compound	case	method	H restoring force (t = 2.1 fs) [eV/Å]	H restoring force (t = 4.93 fs) [eV/Å]	H restoring force (t = 9.61 fs) [eV/Å]	H restoring force (t = 18.1 fs) [eV/Å]	H restoring force (t = 29.1 fs) [eV/Å]	H restoring force (t = 40.05 fs) [eV/Å]
initially clean Si(100)-p(2×2) (asymmetric dimers) with 6.8 HCl/nm² added	recoil ejection of H from the surface, 3.861 eV H recoil perpendicular to and away from the surface, site 1.87 Å below the outermost atom, 1 H–Si surface bond, cell area 1.18 nm², 0 K, one run	r2SCAN molecular dynamics	3.25	2.76	0.83	0.11	-0.02	0.00